Simulation summary

According to r²SCAN+D3(BJ), ordered Ga₀.₅Al₀.₅As₀.₅Sb₀.₅(11-20) surface [P3m1] (8.5 Å thick film) has an ionization energy of 5.32 eV.
According to HSE06@PBE, a sheet of As2Se3 [P21/c] (1 layer) has an ionization energy of 5.70 eV.
At the r²SCAN+D3(BJ) level, a 2D sheet of ZrSn₂S₆ (zirconium tin sulfide) [C2/m] (1-layer slab) shows an ionization energy of 6.96 eV.
According to HSE06, GeSiN₂O(0 0 1) surface [P2₁] (4.8 Å thick film) has an ionization energy of 7.39 eV.
At the PBE level, Si₃Ge₂Sn(1 0 0) surface [Imm2] (hydrogen-terminated film, 8.0 Å thick) shows an ionization energy of 4.43 eV.
At the SCAN level, a neutral S antisite on the Se site (SSe) in a sheet of TlGaSSe (periodic cell with 36 atoms) (remark: doubtful) shows an ionization energy of 5.50 eV.
At the LDA level, a 2D sheet of InCr₃O₄Cl₄ (remark: doubtful) shows an ionization energy of 5.71 eV.
According to PBE+D3(BJ), Al₂B₃As₅(11-20) surface [R3m] (3.6 Å thick film) has an ionization energy of 5.34 eV.
At the BLYP level, chalcopyrite BeSnP₂(1 1 0) surface (3.8 Å thick film) shows an ionization energy of 5.16 eV.
According to rSCAN, the (1 0 0) facet of Ga₂AlAs₃ (gallium aluminum arsenide) [Imm2] (10.2 Å thick film) has an ionization energy of 5.40 eV.
According to LDA, CsSbF₆(11-20) surface [R-3] (3.8 Å thick film) has an ionization energy of 9.71 eV.
According to PW91, a (110)-oriented film of AlN (aluminum nitride) (thickness ≈ 11 Å) has an ionization energy of 5.63 eV.